According to HISS, Cd3MnSe4 [#111] (cell parameters taken from MnHg3Se4) has a magnetic moment of 0.00 μB per atom. According to DFT (LDA), FeCo2GaC [P4/mmm] has a magnetic moment of 0.16 μB per atom. At the r2SCAN+D3(BJ) level, VHfI6 [#162] (remark: not the ground state) shows a magnetic moment of 0.38 μB per atom. At the r2SCAN+SOC level, AgCo2Sc [#123] shows a magnetic moment of 0.44 μB per atom. At the optB88-vdW level, SnCo2Rh [#123] shows a magnetic moment of 0.72 μB per atom. According to PBEsol+SOC, GdLuO4 [#8] has a magnetic moment of 1.16 μB per atom. At the r2SCAN+SOC level, Fe2Sr2OS2Cl2 [#139] (uniaxial strain ∥ [001]: +1%) shows a magnetic moment of 0.89 μB per atom. At the hybrid DFT (HSE06) level, AgMnInS3 [P1] (-1% biaxial strain in the (001) plane) shows a magnetic moment of 0.00 μB per atom. According to hybrid DFT (HSE06), In3Rh4Pd2Gd3 [#44] has a magnetic moment of 1.79 μB per atom. According to hybrid DFT (HSE06), PdNiTcSe6 [#149] has a magnetic moment of 0.28 μB per atom. At the SOGGA level, SnMnSr2O6 [#87] (cell parameters taken from Sr2TiSnO6) shows a magnetic moment of 0.30 μB per atom. At the DFT (PBEsol) level, Ga2Ce6ON [#225] shows a magnetic moment of 0.33 μB per atom. At the vdW-DF-cx level, VHf2S2Se3Te [#8] shows a magnetic moment of 0.14 μB per atom. According to DFT (r2SCAN), Co2MoW [#65] (cell parameters taken from TaMoCo2) has a magnetic moment of 0.00 μB per atom. According to DFT (PBEsol), ZnMn2Sc3 [#123] has a magnetic moment of 0.57 μB per atom. At the hybrid DFT (HSE06) level, CrPt5 [P-62m] (remark: not the ground state) shows a magnetic moment of 0.45 μB per atom. According to OFR2, titanium nitride [#187] (cell parameters taken from MoN) has a magnetic moment of 0.40 μB per atom. According to DFT (r2SCAN), GdKTe2 [#166] (uniaxial strain ∥ [0001]: +0.8%) has a magnetic moment of 1.75 μB per atom. According to DFT (PBEsol), Pt2PdV [#123] has a magnetic moment of 0.30 μB per atom. According to DFT (r2SCAN), Fe3Rh2 [#139] has a magnetic moment of 2.30 μB per atom. In experiments on Fe0.6Rh0.4 (alloy), the saturation moment per atom is 2.26 μB (0 K). According to mBEEF, MnAgO2 [#12] (remark: not the ground state) has a magnetic moment of 1.00 μB per atom. According to MS2, GaCoRe2 [#216] (cell parameters taken from Mn2CoGa) has a magnetic moment of 0.44 μB per atom. According to N12-SX, MoNbSeTe3 [#156] has a magnetic moment of 0.08 μB per atom. According to DFT (r2SCAN), InNdOSe2 [#129] has a magnetic moment of 0.60 μB per atom.